{"formula": "SrRuSb2", "sg": "P4/nmm", "xc": "DFT (r2SCAN)", "V/N [Å^3/atom]": 27}